zinc-blende SiGe, Ge vacancy defect ($\mathrm{Vac_{Ge}}$), an ordered alloy, charge -1, spin 1/2, about Cs symmetry, nucleus: Ge with 4 Si at 2.40 to 2.42 Å, 6.26 Å from the atom with the most spin / r2SCAN on HSE06 geometries (remark: a lower, rearranged state exists; the state is in doubt; the ground state is unsure; the isotropic part lacks core polarization) / isotropic ⁷³Ge hyperfine coupling a -4.06 MHz / axial ⁷³Ge hyperfine coupling b (A∥ = a + 2b) -0.92 MHz
rutile germania, N at the O position ($\mathrm{N_{O}}$), charge +2, spin 1/2, about C1 symmetry, nucleus: Ge with 5 O at 1.76 to 2.18 Å and 1 N at 1.86 Å, 1.86 Å from the atom with the most spin / r2SCAN on HSE06 geometries (remark: this charge is never the stable one; the isotropic part lacks core polarization) / isotropic ⁷³Ge hyperfine coupling a 14.8 MHz / axial ⁷³Ge hyperfine coupling b (A∥ = a + 2b) 0.17 MHz